Task: estimate the r²SCAN result for HfZrGa2Sn4 in Cmmm (1 + 1 superlattice).
Answer: density 8.551 g/cm³, mean distance to the nearest neighbour 3.017 Å, lattice constant a 6.052 Å, lattice constant b 9.384 Å, lattice constant c 6.045 Å and mean distance from Zr to its 12 nearest neighbours 3.126 Å

Task: estimate the GGA-PBEsol result for Nb2Co4AlGa in P4/nmm (2 + 2 superlattice).
Answer: density 8.449 g/cm³, mean distance to the nearest neighbour 2.543 Å, lattice constant a 4.159 Å, lattice constant c 11.78 Å, mean distance from Ga to its 8 nearest neighbours 2.550 Å and mean distance from Al to its 8 nearest neighbours 2.546 Å

Task: estimate the GGA-PBEsol result for RhCu3 in I4/mmm.
Answer: density 10.14 g/cm³, mean distance to the nearest neighbour 2.560 Å, lattice constant a 3.669 Å, lattice constant c 7.144 Å and mean distance from Cu to its 12 nearest neighbours 2.572 Å

Task: estimate the r²SCAN result for MgHfZrIn in Pmmm (2 + 2 superlattice).
Answer: density 7.887 g/cm³, mean distance to the nearest neighbour 3.079 Å, lattice constant a 4.475 Å, lattice constant b 6.211 Å, lattice constant c 12.39 Å and mean distance from Zr to its 12 nearest neighbours 3.130 Å